Computed values

rhombohedral Cd3ZnS3Se [R3m] was studied in GGA-PBE, where its polycrystalline shear modulus in the Voigt-Reuss-Hill approximation equals 19.81 GPa, its Hill Young's modulus E_H equals 53.09 GPa, its elastic tensor component C11 equals 85.96 GPa, its elastic tensor component C12 equals 41.26 GPa and its elastic tensor component C13 equals 37.35 GPa.

1T'-MoTe2 (-0.5% uniaxial strain along [010]) was studied in rev-vdW-DF2, where its density of states within about 0.4 eV of the Fermi energy equals 0.381 states/eV per atom, its strain-induced change in total energy equals 0.184 meV atom⁻¹ and its axial stress under uniaxial loading (tensile positive) equals -0.359 GPa.